DFT results

Al at the (101̄2)[12̄10] symmetric tilt boundary in hexagonal close-packed Ru, solute coverage of 1.46 nm⁻² | r²SCAN (remark: this method missed its lab check) | segregation energy from its most stable site in bulk Ru (negative if bound) (most stable site) -0.59 eV